Calculated properties

DFT-r2SCAN gives orthorhombic BaCd3Te4 (Cmmm) a mass density of 6.387 g/cm³, a mean distance to the closest neighbouring atom of 3.064 Å, a length of lattice vector a of 9.036 Å, a b-axis lattice constant of 12.57 Å, a unit-cell parameter c of 4.509 Å and an average distance from the Cd site to its 6 nearest neighbors of 3.121 Å.
PBEsol+U predicts that LiAg3TiS4 (P-43m) has a cell volume per atom of 22.4 Å³/atom.